Compound & System & Method & Remark & ¹⁷O quadrupole coupling C_Q (eQV_zz/h) [MHz] & EFG asymmetry parameter η \\
\hline
InGaZnO$_{4}$ (amorphous, quench rate = 270 K/ps) & O atom (bonded to 1 In, 1 Ga and 1 Zn; 3.82 Å from the defect) at an O vacancy (charge +2; the missing O was bonded to 1 In, 1 Ga and 2 Zn; nearest metals In at 2.2 Å, Ga at 2.4 Å, Zn at 2.4 Å, Zn at 2.5 Å and In at 3.6 Å) & r²SCAN & such values missed their lab check; a learned potential made the glass; the sign means little, as η is near 1 & -4.47 & 0.93 \\